DFT results

[HSE06] indium gallium zinc oxide (P2/m), Cr substitutional on Ga (CrGa), Ga and Zn ordered in rows, charge +1, spin 1, about Cs symmetry, nucleus: Cr with 5 O at 1.75 to 2.09 Å, part of the defect and with the most spin (remark: not checked against measurements): ⁵³Cr quadrupolar coupling constant C_Q = 31.5 MHz, EFG asymmetry (V_xx − V_yy)/V_zz = 0.17